[WC] GaCuRhTa (space group F-43m) (remark: doubtful: it includes the strain energy of another functional's geometry): E_form = -0.33 eV atom⁻¹